Si(100)-(2×1) with one NH2 and one H coadsorbed on each dimer in a non-alternating arrangement along the row, O atom (bonded to 2 Si of the surface) of reacted N2O (split into N2 (with no bond to the surface) and O (on Si)), surface coverage 0.85 nm⁻² by r²SCAN+rVV10 (remark: other products may be lower) => bond length O-Si (to the surface) 1.66 Å, height above the adsorbate-free surface's top heavy atom -1.0 Å